Computed values

An O atom (bonded to 3 In and 1 Zn; 3.00 Å from the defect) at an O vacancy (charge +2; the missing O was bonded to 1 In, 1 Ga and 2 Zn; nearest metals Ga at 2.1 Å, Zn at 2.4 Å, In at 2.6 Å, Zn at 2.8 Å and In at 3.1 Å) in amorphous In-Ga-Zn oxide (In:Ga:Zn = 2:1:2) was studied in r2SCAN meta-GGA (remark: such values missed their lab check; a learned potential made the glass; includes a lasting rearrangement of the glass), where its quadrupole coupling C_Q of ¹⁷O equals 3.79 MHz and its field-gradient asymmetry η equals 0.47. Os on Zr's site in monoclinic ZrO2 in P21/c (charge +3, spin 1/2, about C1 symmetry, nucleus: Zr with 7 O at 2.04 to 2.30 Å, 3.48 Å from the atom with the most spin) was studied in HSE06 hybrid DFT (remark: not checked against measurements), where its quadrupole coupling eQVzz/h of ⁹¹Zr equals -36.5 MHz and its field-gradient asymmetry η equals 0.67. the reaction Ir(acac)(CO)2* → Ir(CH3C(O)CC(CH3)O)(CO)2* + H* on Ir(211) precovered with 7.7 NH per nm² (1.82 nm² cell, acac: acetylacetonate) was studied in harmonic transition-state theory on rev-vdW-DF2 (remark: this method missed its lab check on clean surfaces' barriers; the barrier may be far too high, as the path may not begin at the reactant's lowest pose; may be too fast, as any rise to the separated fragments isn't counted), where its log10 of the reaction probability per collision from the gas (300 °C, if the layer doesn't block it) equals 0.0. a zero-bias junction of w-Zn0.67Mg0.33O(0001) with Ta-terminated TaC(111) on both sides (8 cation monolayers, zigzag-chain minority-cation order, rs-TaC epitaxially strained to the film, single-domain state) was studied in RPBE on r²SCAN+rVV10 geometries (remark: the same calculation in r2SCAN+rVV10 missed its lab check; an interface reacted; a band edge is near the Fermi level in r2SCAN+rVV10, so carriers may spill into the film; includes any change in the interface's bonding), where its change in the electron barrier on polarization switching (pointing away from the electrode minus toward it) equals 0.25 eV. Br-substituted SrO-terminated tetragonal SrTiO3(001), initially bare, with 2.5 O per nm² each swapped for 2 Br (1.21 nm² surface cell) was studied in r²SCAN+rVV10 (remark: a rebuilt layer, which a real surface needn't reach; from a provisional projection), where its mean Br-Ti ICOHP (added Br bonded to 4 Sr and 1 Ti) equals -0.86 eV, its mean Br-Ti bond order ICOBI (added Br bonded to 4 Sr and 1 Ti) equals 0.15, its mean Br-Sr ICOHP (added Br bonded to 4 Sr and 1 Ti) equals -0.73 eV and its mean Br-Sr bond order ICOBI (added Br bonded to 4 Sr and 1 Ti) equals 0.10. the reaction Al(CH2CHCH2)I2* → Al(CH2CHCH2)I* + I* on Al-terminated NiAl(100) was studied in rev-vdW-DF2 (remark: this method puts whole depositions too far uphill), where its reaction energy (each species adsorbed separately) equals -0.16 eV. Within LAK on r²SCAN geometries, a Zn atom (bonded to 4 O; to 5 O without the defect; 2.27 Å from the defect) at an O vacancy holding one H (charge +1; as H on metal; the missing O was bonded to 1 Ga and 3 Zn; nearest metals Ga at 1.7 Å, Zn at 2.0 Å, Zn at 2.3 Å, Zn at 2.4 Å and Zn at 3.4 Å) in amorphous Ga-Zn oxide (Ga:Zn = 1:5) (remark: such values missed their lab check; a learned potential made the glass) is found to have a quadrupole coupling C_Q of ⁶⁷Zn of -29.6 MHz. Within B3LYP-D4/C-PCM, the second intermediate in the aqueous cleavage of the Ge-O bond of Ge(OH)F2-OSiH3 (a cluster model of SiGe's oxide) by HF (3 further explicit waters, etchant at 1 mol/L, associative path; at this point: adduct) is found to have a Ge-O distance (bond to the leaving group) of 1.810 Å. Within r2SCAN meta-GGA, cleavage on the (001) plane of TiO2 in I4_1/amd, tetragonal (O-terminated on both sides, anatase, cleavage through a 1.58 Å gap between atomic planes) (remark: on a k-mesh that may miss the band edges) is found to have a calculated band gap (at a rigid opening of 1.05 Å) of 1.96 eV, a calculated band gap (at a rigid opening of 1.4 Å) of 1.92 eV, a calculated band gap (at a rigid opening of 1.9 Å) of 1.90 eV, a calculated band gap (at a rigid opening of 2.6 Å) of 1.89 eV and a calculated band gap (at a rigid opening of 3.6 Å) of 1.88 eV. A surface Ta atom (bonded to 10 Ta, and to 2 C and 2 O of the adsorbate; level with the adsorbate-free surface's top heavy atom) beside the adsorbed product of the step Mo(CO)6 → Mo(CO)5* + CO* on bare Ta(110) surface (0.81 nm⁻² coverage) was studied in r²SCAN on r²SCAN+rVV10 geometries (remark: the product may have lower forms), where its Bader charge of Ta (ground state) equals 0.69 e and its Bader charge of Ta (with the core hole, counting its charge) equals -0.01 e. Ru on the Zn site in ZnO (net magnetization 0 μB (q = +2), 1 μB (q = +1), metastable geometry for q = +1) was studied in HSE06 hybrid DFT, where its transition level above valence band (+2/+1) equals 1.82 eV and its transition level below conduction band (+2/+1) equals 0.72 eV. Within r²SCAN ΔSCF on HSE06 geometries, an O atom (bonded to 1 Si at 1.64 Å, 1 Hf at 2.16 Å and 1 Zr at 2.20 Å; 3.1 Å from the defect's centre; 0.1 Å into the orthorhombic Hf0.5Zr0.5O2 from the interface) at an O vacancy with added 2 H (charge +2; at the interface) in a stack of (100)-oriented orthorhombic Hf0.5Zr0.5O2 on amorphous SiO2 (remark: atoms' shifts narrowly missed their lab check; one small model of the interface; the alloy is an ordered stand-in) is found to have a core-level O 1s binding-energy shift (relative to the same atom without the defect) of 0.70 eV. Within harmonic transition-state theory on r²SCAN+rVV10//rev-vdW-DF2, the reaction Rh(EtCp)(cod)* → Rh(cod)* + (EtCp)* on Rh(100) (cod: 1,5-cyclooctadiene) (remark: the same calculation in rev-vdW-DF2 missed its lab check on barriers; only an estimate, as no saddle converged) is found to have a log10 of the backward rate constant in s⁻¹ (300 °C, per site at unit coverages) of -14.0 and a log10 of the reaction probability per collision from the gas (300 °C) of 0.0. Within r²SCAN+rVV10, the reaction Se-Se + H2 → Se-H + H-Se of one molecule with one Se-Se bond in GeSe2 (amorphous) (at one 2.35 Å bond picked as typical, with the attacked Se bonded to 1 Se and 1 Ge, and the leaving Se to 1 Se and 1 Ge at an angle of 94° to the bond, at the transition state) (remark: a learned potential made the glass; other bonds change too) is found to have an imaginary wavenumber with the rest of the glass held still of 239 cm-1, a distance from the attacked Se to the leaving Se of 4.33 Å, a distance from the attacked Se to the molecule's attacking H of 2.17 Å, a distance from the molecule's attacking H to the transferred H of 0.80 Å and a distance from the leaving Se to the transferred H of 2.13 Å. Y2O3 in Ia-3 (bixbyite-type structure, in shear on (011) along [100], other stresses relaxed) was studied in r2SCAN meta-GGA, where its true shear stress (at 21% shear strain) equals 13.7 GPa, its true shear stress (at 22.8% shear strain) equals 14.1 GPa and its true shear stress (at 24.5% shear strain) equals 13.9 GPa. Within ωB97M-V/SMD//B3LYP-D4, the aqueous cleavage of the Si-H bond of Si(SiH3)F2-H (a cluster model of silicon) by OH⁻ with N(CH3)4⁺ (3 further explicit waters, etchant at 1 mol/L, its parts already together, associative path) (remark: this method missed its lab check) is found to have an electronic energy of the reactant complex relative to the separated reactants of -21.7 kJ/mol, an electronic energy of the first intermediate relative to the separated reactants (adduct) of -134.1 kJ/mol, an electronic energy of the second intermediate relative to the separated reactants (with the bond broken and a new group on the center) of -50.6 kJ/mol, an electronic energy of the third transition state relative to the separated reactants (2 H transfers) of -39.4 kJ/mol and an electronic energy of the product complex relative to the separated reactants of -197.6 kJ/mol. Within ωB97M-V/SMD//B3LYP-D4 with 12 explicit outer waters, [Ge(C3H4O3)(OH)3]- (solvent: water) (trigonal bipyramidal, singlet, ligand bound by 1 alcohol O and 1 carboxyl O; ligand, in any protonation state: L-lactate) is found to have a total intrinsic atomic orbital charge on the outer waters of -0.31 e. An ordered monolayer of the carboxylic acid C12H25NO2 (R-COOH → RCOO* + H*, R = 11-aminoundecyl, H* on a surface anion) on bare (10-10) surface of AlN (coverage 3.24 molecules nm⁻², 1 per surface cell) was studied in rev-vdW-DF2 (remark: this kind of calculation missed its lab check), where its monolayer thickness (from the uncoated surface's top atom to the molecules', not counting H) equals 11.1 Å. the breaking of the Hf-O bond in a cluster model of HfO2, Hf(OH)F2-OHf(OH)3, by HF with H3O⁺ participation in the aqueous phase (route starting with metal binding of the new group, in 1 M pre-associated etchant with 3 extra explicit solvent waters) was studied in ωB97M-V/C-PCM//B3LYP-D4 (remark: this method missed its lab check; the change with temperature is unreliable; the metal has fewer neighbors than in many solids, so may react far more easily than its film; the metal may hold too few waters; ωB97M-V's barriers on metals are below measured ones; forms with a further bridge, which can be much lower, were left out), where its log10 of the Eyring rate per bond in s⁻¹ (80 °C, 1 mol/L of preassociated etchant) equals 6.2. One He atom in Si44O66 model of amorphous SiOₓ with x = 1.5 was studied in transition-state theory on PBE0-D3(BJ) on r²SCAN+rVV10 geometries (remark: not checked against measurements; the glass is a bond-switching model; uncertain by an order of magnitude or more; a real film may be far more permeable), where its log10 of the permeability in mol/(m s Pa) (dilute gas, 25 °C, median over 5 cells) equals -16.5, its log10 of the permeability in mol/(m s Pa) (dilute gas, 200 °C, median over 5 cells) equals -15.3, its log10 of the permeability in mol/(m s Pa) (dilute gas, 400 °C, median over 5 cells) equals -14.6 and its log10 of the permeability in mol/(m s Pa) (dilute gas, 900 °C, median over 5 cells) equals -13.9. the transition state of the gas-phase ligand exchange Rh(Me-amd)(CO)2 + AlCl3 → RhCl(CO)2 + Al(Me-amd)Cl2 (singlet path, step 1 of 2; Me-amd: N,N'-dimethylacetamidinate) was studied in ωB97X-D3(BJ), where its Rh-N distance (bond that the reaction breaks) equals 2.07 Å, its Rh-N Mayer bond order (bond that the reaction breaks) equals 0.48, its Al-Cl distance (bond that the reaction breaks) equals 2.17 Å, its Al-Cl Mayer bond order (bond that the reaction breaks) equals 0.89, its Rh-Cl distance (bond that the reaction forms) equals 2.61 Å and its Rh-Cl Mayer bond order (bond that the reaction forms) equals 0.39. Within r²SCAN+rVV10, Cu2O(111) (initially clean) + 2.4 HBr(ads) per nm² (1.24 nm² surface cell) (remark: a rebuilt layer, which a real surface needn't reach) is found to have a mean Bader charge (added H bonded to 1 O) of 0.61 e and a mean H-O bond length (added H bonded to 1 O) of 0.977 Å. A Ga atom (neighbours O at 1.81, 1.84 and 1.86 Å; nearest metal Ga at 2.73 Å; 1.86 Å from the defect) with the most spin in its sphere at an O vacancy with one H 2.2 Å away (charge 0; as H on metal; the missing O was bonded to 2 Ga and 1 Zn; the metals nearest to the vacant site are Ga at 1.8 Å, Ga at 2.0 Å, Zn at 2.4 Å, Ga at 3.1 Å and Ga at 3.1 Å) in Ga-Zn-O in the amorphous phase (Ga:Zn at. ratio 5:1) was studied in LAK on r²SCAN geometries (remark: not checked against measurements; a learned potential made the glass; the isotropic part lacks core polarization; this form is never the stable one in HSE06), where its isotropic ⁶⁹Ga hyperfine coupling equals 958 MHz, its principal ⁶⁹Ga hyperfine value (smallest in size) equals 890 MHz, its principal ⁶⁹Ga hyperfine value (middle in size) equals 894 MHz and its principal ⁶⁹Ga hyperfine value (largest in size) equals 1091 MHz. Within DD-PBE0 on HSE06 geometries, a La vacancy next to Ge on the La site in hexagonal La2O3 in P-3m1, trigonal (charge -1, spin 1/2, about C1 symmetry, nucleus: O with 4 La at 2.37 to 2.48 Å, 2.78 Å from the atom with the most spin) (remark: this charge is never the stable one) is found to have an isotropic ¹⁷O hyperfine coupling a of -7.96 MHz, an axial ¹⁷O hyperfine coupling b (A∥ = a + 2b) of -9.87 MHz, a quadrupole coupling eQVzz/h of ¹⁷O of -1.19 MHz and a net spin on the atom (in its Voronoi cell) of 0.056 electrons.